Simulation summary

According to r²SCAN, an Al interstitial in Nb3B2 (space group #127) (remark: with one B atom pushed out of its site) has a single-Al insertion potential of -1.45 V and a partial atomic volume of a single added Al atom of 19.6 Å^3.
At the r2SCANh level, Y2FeCrO6 (space group P21/c) shows a V/N of 11.0 Å3/atom.
At the PBEsol level, Sr2Pt4In3 (space group Cmce) shows a bulk modulus B of 104 GPa.
At the the study of a defect (r2SCAN+rVV10, against HSE06's band edges) level, a Pd dopant on an Ag site in HgAg2SiTe4 (space group #121) shows an E_f(defect) at EF = (EV + EC)/2 for the most favorable chemical potentials of 1.25 eV.
According to r2SCAN+rVV10, Re2Pr3O10 (space group #12) has a m*_DOS,e of 4.37 m_0, a hole density-of-states effective mass of 6.81 m_0, a minimum energy separation to the next conduction band for states near the CBM of 0.18 eV, a minimum directional electron effective mass of 3.26 m_0, a largest principal value of the conduction-band effective mass tensor of 8.65 m_0 and an abs(Ec↑ − Ec↓) of 0.00 eV.
At the r²SCAN level, an ordered Ba0.5Ca0.5Sn(021) slab (space group #63) shows a γ_surf of 0.42 J/m2.
At the LDA level, a Be3Ta(11-26) slab (space group #166) shows a γ_surf of 3.21 J/m2.
At the r2SCAN+rVV10 level, an Ar interstitial in In3Te2 (space group #166) (remark: with one In atom pushed out of its site, with the framework broken) shows an Eb of one added Ar atom of -2.08 eV.
At the PET-OMat level, GaY2Si (space group #38) (temperature: 1200) shows a max(αa, αb, αc) − min(αa, αb, αc) for 300–1200 K (MD, universal ML potential) of 5.7 ppm/K.
At the r2SCAN+rVV10 level, Ru2FeSi (space group Fm-3m) shows a formation energy of -0.46 eV per atom.
According to r²SCAN, In9Ni4Y11 (space group #65) has a total magnetic moment per atom of 0.00 Bohr magnetons per atom.
At the HSE06, as a correction to r2SCAN+rVV10 level, the (0001) surface of Nb3SeI3Br4 (space group P3m1) (remark: from the mean of two unlike faces) shows an ionization potential from the HSE06 hybrid functional of 5.80 eV and a depth of the HSE06 conduction band minimum below the vacuum level of 4.31 eV.
At the DD-r2SCANH with spin-orbit coupling level, Al4CdAs4S (space group #160) shows a computed band gap of 2.45 eV.
According to r²SCAN, a Ta2BaK2O7(001) slab (space group #139) has a γ_surf of 0.24 J/m2.
At the r²SCAN level, a Nb4Tl4O13(011) slab (space group #51) shows a γ_surf of 1.27 J/m2.
At the an optimally tuned hybrid (PBE-based) level, GaZn2AgSe4 (space group #121) shows a tuned short-range exact-exchange admixture of 32.8 % and a WF spread Ω for the orbital used to tune the hybrid of 2.39 Å².
At the r²SCAN level, Be2CaN2 (space group #140) shows a ρ_calc of 2.73 g/cm3, an energy relative to the most stable decomposition products of -94 meV atom⁻¹ and an atomization energy per atom of 5.12 eV per atom.
At the r2SCAN+rVV10 level, a RuBi24Te23Se24(001) slab (space group #8) shows a γ_surf of 0.34 J/m2.
According to r²SCAN, interstitial Be in Ti2C (space group Fd-3m) has an Eb of one added Be atom of -1.38 eV, a partial atomic volume of a single added Be atom of 9.6 Å^3 and a change in total cell magnetisation on addition of one beryllium atom of 0.00 Bohr magnetons.
At the HSE06 level, BaZnCO3F2 (space group #176) shows a computed minimum direct band gap of 7.21 eV.
At the the study of doping limits (r2SCAN, against HSE06's band edges) level, MoMgBa2O6 (space group #225) shows an EF − EV at the p-type doping limit of 1.14 eV and an n-type dopability limit below the conduction-band minimum (CBM) of -0.733 eV.
At the r2SCAN's harmonic phonons, and in part a learned potential's expansion of a structure that it relaxed and DFT didn't level, CaSeO3 (space group #14) shows a band-gap ZPR with r2SCAN phonons of -679 meV, a band-gap shift ΔEg at 300 K from the static-lattice value, using r2SCAN phonons of -913 meV and a band gap temperature coefficient near 300 K (r2SCAN phonons) of -1.326 meV/K.
At the r2SCAN0 level, Ca8Sr23BaO32 (space group #123) shows a computed band gap of 5.59 eV.
According to the study of doping limits (r2SCAN, against HSE06's band edges), Ti3GeO8 (space group #10) has an EF − EV at the p-type doping limit of 1.25 eV and an n-type dopability limit below the conduction-band minimum (CBM) of -0.16 eV.
According to r²SCAN, Cu4NdSi2 (space group #65) (remark: 4f moments left out) has a total magnetic moment per atom of 0.00 Bohr magnetons per atom.
According to r²SCAN, the (101) surface of Y12Cu5Sb (space group Immm) has a γ_surf of 1.02 J/m2.
At the r²SCAN level, PbPd4As3 (space group #44) shows a total magnetic moment per atom of 0.00 Bohr magnetons per atom.
According to r²SCAN, the (11-20) surface of LiMg3Rh2 (space group P-3m1) has a work function Φ of 3.98 eV.
According to r²SCAN, a RuNi3Sc4(110) slab (space group #229) (slab: large) has a r²SCAN adsorption energy of H2O of -0.94 eV, a r²SCAN adsorption energy of NH3 of -0.98 eV and a r2SCAN adsorption energy difference (H2O minus NH3) of 0.038 eV.
According to HSE06, Ag2BeSiS4 (space group Pc) has a computed band gap of 3.56 eV.
When Sb2S3 (amorphous) is measured, the formation enthalpy is -35.2 kcal/mol, or -0.305 eV/atom (298 K, orange form). At the r2SCAN+rVV10 level, Sb2S3 (space group #14) shows a formation energy of -0.29 eV per atom.
According to RPBE, an AlB2-type GdSi2(10-11) slab has an Ead of H using RPBE of 0.08 eV.